Calculated properties

3C-silicon carbide, Ru-on-Si substitution, neutral charge state by PBEsol (remark: from a small supercell, whose images affect the defect strongly) -> distance from Ru to C (the 4 nearest C) 1.98 Å, stretching force constant between Ru and C (the 4 nearest C) 10.5 eV/Å²
carbon (Fd-3m), substitutional Ru atom, neutral charge state by r2SCAN -> distance from Ru to C (the 4 nearest C) 1.82 Å, stretching force constant between Ru and C (the 4 nearest C) 30.6 eV/Å²